Calculated properties

At the HSE06 at r²SCAN's lattice level, the complex formed by B replacing Be and a H interstitial defect in wurtzite BeO (C1 geometry, q = -4) (remark: the structure may be metastable in r2SCAN) shows a bond length r(B–H) in the defect centre of 1.160 angstrom.